We ran r2SCAN on CsSnTe<sub>2</sub>S [#2] and found that its theoretical widest gap near the Fermi level is 1.111 eV and its theoretical gap between filled and empty levels is 1.111 eV.